We ran r²SCAN on Sr₃Sn₂O₇ [Cmcm] and found that its energy of formation is -2.57 eV per atom.
When La4Sn2O [I4/mmm] is calculated with r²SCAN, the energy of formation is -1.49 eV per atom.
When Sm₃GaO₆ [Cmc2₁] is calculated with HSE06, the energy of formation is -3.21 eV per atom.
When tantalum diantimonide [C2/m] is calculated with r²SCAN, the energy of formation is -0.18 eV per atom.
We ran HSE06 on K₃InP₂ [Ibam] and found that its energy of formation is -0.45 eV per atom.
We ran r²SCAN on Tb2Fe12P7 [Pm] and found that its energy of formation is -0.56 eV per atom.
We ran r²SCAN on Sc₂NiSi [Amm2] and found that its energy of formation is -0.68 eV per atom.
When Ta₂Os₅SiB₂ [P4/mbm] is calculated with r²SCAN, the energy of formation is -0.53 eV per atom.